First-principles data

rhombohedral Cr9Ta4 (space group R-3m), neutral C in an interstitial position (C_i), 52-site supercell
functional: HSE
near-Fermi-level density of states (DOS, window half-width ≈ 0.4 eV): 0.525 states/eV per atom

Ti6N (space group P-31m), neutral Ti interstitial, 28-atom cell
functional: r²SCAN
near-Fermi-level density of states (DOS, window half-width ≈ 0.4 eV): 0.849 states/eV per atom

PdZnF6 (space group R-3), (11-20) surface, 10.0 Å film
functional: GGA-PBEsol
surface energy per unit area: 0.66 J m-2

tetragonal Fe3Al (triiron aluminide) (space group I4/mmm), (100) surface plane, film 4.0 angstroms in thickness
functional: r²SCAN
work function Φ: 4.75 eV

monoclinic GaKSe2 (space group C2/c)
functional: HSE
calculated widest band gap in the vicinity of the Fermi level: 3.384 eV
calculated E_gap (HOMO-LUMO): 3.384 eV

LaBrI2, Se substituting for Br in a sheet, 1 in 8
functional: r²SCAN
E_vac − E_CBM: 5.58 eV

tetragonal Cu2MgSiSe4 (space group I-42m), Ge-for-Si substitution (GeSi), substituted fraction x = 1/4
functional: HSE
calculated widest band gap in the vicinity of the Fermi level: 1.683 eV
calculated E_gap (HOMO-LUMO): 1.683 eV

Rb2TcF6 (space group P-3m1), neutral Rb interstitial, 27-atom cell
functional: HSE
remark: doubtful: the average over energy may be far from the value at the Fermi level itself, and can even change the other way
near-Fermi-level density of states (DOS, window half-width ≈ 0.4 eV): 0.331 states/eV per atom